First-principles data

r2SCAN-D4/SMD//B3LYP-D4 gives the aq. reaction producing CH$_{3}$COOH + GeF(OH)(GeH$_{3}$)(OGeH$_{3}$) from CH$_{3}$C(O)OOH + GeF(OH)(GeH$_{3}$)$_{2}$ (1 molar in pure water, molecules treated as undissociated, explicit solvent omitted) (remark: checked against only a few measurements) a free energy of reaction ΔG$_{r}$ (T = 25 °C) of -363.9 kJ/mol.

DLPNO-CCSD(T)/CBS//B3LYP-D4 plus ωB97M-V/SMD solvation gives the aqueous reaction HOCl + SiH(OH)3 → HCl + Si(OH)4 (undissociated molecules at 1 mol/L in pure water, no explicit solvent) (remark: checked against only a few measurements) a free energy of reaction ΔG$_{r}$ (T = 25 °C) of -367.4 kJ/mol.

ωB97M-V/SMD//B3LYP-D4 predicts that the aqueous reaction H14F2Si10 (SMILES F[Si]1(F)[SiH]2[SiH2][SiH]3[SiH2][SiH]([SiH2]2)[SiH2][SiH]1[SiH2]3) + NH2OH → H17F2NOSi10 (SMILES NO[Si](F)(F)[SiH]1[SiH2][SiH]2[SiH2][SiH2][SiH2][SiH]([SiH2]2)[SiH2]1) (1 molar in pure water, molecules treated as undissociated, explicit solvent omitted) (remark: checked against only a few measurements) has a free energy of reaction ΔG$_{r}$ (T = 25 °C) of -69.5 kJ/mol and a change in electronic energy on reaction of -110.1 kJ/mol.

PBE0-D3(BJ)/SMD//B3LYP-D4 predicts that the transformation of H$_{3}$PO$_{4}$ + Al(OH)$_{2}$(AsH$_{2}$)(H$_{2}$O) into P(O)(OH)$_{2}$(OAl(OH)$_{2}$(H$_{2}$O)) + AsH$_{3}$ with H2O as the solvent (1 molar in pure water, molecules treated as undissociated, explicit solvent omitted) (remark: checked against only a few measurements) has a free energy of reaction ΔG$_{r}$ (T = 25 °C) of -113.9 kJ/mol.

LC-ωPBE-D3(BJ)/SMD//B3LYP-D4 gives the aq. reaction producing SiF$_{2}$(OH)$_{2}$ + GeH$_{4}$ from HF + SiF(OH)$_{2}$(GeH$_{3}$) (1 molar in pure water, molecules treated as undissociated, explicit solvent omitted) (remark: checked against only a few measurements; the continuum hydrates HF too weakly) a free energy of reaction ΔG$_{r}$ (T = 25 °C) of -128.6 kJ/mol.

LC-ωPBE-D3(BJ)/SMD//B3LYP-D4 gives the aq. reaction producing SiF(GeH$_{3}$)$_{3}$ + H$_{2}$O from HF + Si(OH)(GeH$_{3}$)$_{3}$ (1 molar in pure water, molecules treated as undissociated, explicit solvent omitted) (remark: checked against only a few measurements; the continuum hydrates HF too weakly) a free energy of reaction ΔG$_{r}$ (T = 25 °C) of -30.2 kJ/mol.

DLPNO-CCSD(T)/CBS//B3LYP-D4 plus ωB97M-V/SMD solvation gives the aq. reaction producing SiCl(OH)$_{2}$(SiH$_{3}$) + SiH$_{3}$Cl from Cl$_{2}$ + Si(OH)$_{2}$(SiH$_{3}$)$_{2}$ (1 molar in pure water, molecules treated as undissociated, explicit solvent omitted) (remark: checked against only a few measurements) a free energy of reaction ΔG$_{r}$ (T = 25 °C) of -393.2 kJ/mol.

DLPNO-CCSD(T)/CBS//B3LYP-D4 plus ωB97M-V/SMD solvation gives the aq. reaction producing SiH$_{2}$(OH)(CH$_{3}$) + H$_{2}$O from SiH$_{3}$(CH$_{3}$) + H$_{2}$O$_{2}$ (1 molar in pure water, molecules treated as undissociated, explicit solvent omitted) (remark: checked against only a few measurements) a free energy of reaction ΔG$_{r}$ (T = 25 °C) of -434.9 kJ/mol.

DLPNO-CCSD(T)/CBS//B3LYP-D4 plus ωB97M-V/SMD solvation predicts that the aqueous reaction H2O + Sn(OH)3(OSnF2(OH)) → SnF2(OH)2 + Sn(OH)4 (undissociated molecules at 1 mol/L in pure water, no explicit solvent) (remark: checked against only a few measurements) has a free energy of reaction ΔG$_{r}$ (T = 25 °C) of -9.2 kJ/mol.

DLPNO-CCSD(T)/CBS//B3LYP-D4 plus ωB97M-V/SMD solvation predicts that the aqueous reaction HOCl + H16O2Si10 (SMILES O[Si]1(O)[SiH]2[SiH2][SiH]3[SiH2][SiH]([SiH2]2)[SiH2][SiH]1[SiH2]3) → HCl + H16O3Si10 (SMILES O[Si]1(O)O[SiH]2[SiH2][SiH]3[SiH2][SiH]([SiH2]2)[SiH2][SiH]1[SiH2]3) (1 molar in pure water, molecules treated as undissociated, explicit solvent omitted) (remark: checked against only a few measurements) has a free energy of reaction ΔG$_{r}$ (T = 25 °C) of -431.9 kJ/mol.

ωB97M-V/SMD//B3LYP-D4 gives the aq. reaction yielding Si(CH$_{3}$)$_{3}$(NH$_{2}$) + SiF$_{3}$(OP(O)(OH)$_{2}$) from Si(CH$_{3}$)$_{3}$(NHSiF$_{3}$) + H$_{3}$PO$_{4}$ (1 molar in pure water, molecules treated as undissociated, explicit solvent omitted) (remark: checked against only a few measurements) a free energy of reaction ΔG$_{r}$ (T = 25 °C) of 5.7 kJ/mol and a change in electronic energy on reaction of 7.8 kJ/mol.

ωB97M-V/C-PCM//B3LYP-D4 gives the aqueous reaction H2O2 + Sn(OH)(OSnOH) → Sn(OH)(OOH) + Sn(OH)2 (undissociated molecules at 1 mol/L in pure water, no explicit solvent) (remark: checked against only a few measurements) a free energy of reaction ΔG$_{r}$ (T = 25 °C) of 10.5 kJ/mol.

PBE0-D3(BJ)/SMD//B3LYP-D4 gives the aq. reaction producing SeH(GeH$_{3}$) + GeH$_{2}$(OH)$_{2}$ from H$_{2}$O + Se(GeH$_{3}$)(GeH$_{2}$OH) (1 molar in pure water, molecules treated as undissociated, explicit solvent omitted) (remark: checked against only a few measurements) a free energy of reaction ΔG$_{r}$ (T = 25 °C) of 24.8 kJ/mol.

r2SCAN-D4/SMD//B3LYP-D4 predicts that the reaction H$_{3}$PO$_{4}$ + Ga(OH)$_{2}$(OGaCl$_{2}$(H$_{2}$O))(H$_{2}$O) ⟶ P(O)(OH)$_{2}$(OGaCl$_{2}$(H$_{2}$O)) + Ga(OH)$_{3}$(H$_{2}$O) (aqueous) (1 molar in pure water, molecules treated as undissociated, explicit solvent omitted) (remark: checked against only a few measurements) has a free energy of reaction ΔG$_{r}$ (T = 25 °C) of 13.2 kJ/mol.

LC-ωPBE-D3(BJ)/SMD//B3LYP-D4 predicts that the aq. reaction producing SiBr(OH)$_{2}$(SiH$_{3}$) + SiH$_{3}$Br from Br$_{2}$ + Si(OH)$_{2}$(SiH$_{3}$)$_{2}$ (1 molar in pure water, molecules treated as undissociated, explicit solvent omitted) (remark: checked against only a few measurements) has a free energy of reaction ΔG$_{r}$ (T = 25 °C) of -305.2 kJ/mol.

DLPNO-CCSD(T)/CBS//B3LYP-D4 plus ωB97M-V/SMD solvation gives the aqueous reaction H3PO4 + SiF2(OH)(CH2SiH3) → SiH3(CH3) + SiF2(OH)(OP(O)(OH)2) (undissociated molecules at 1 mol/L in pure water, no explicit solvent) (remark: checked against only a few measurements) a free energy of reaction ΔG$_{r}$ (T = 25 °C) of -71.3 kJ/mol.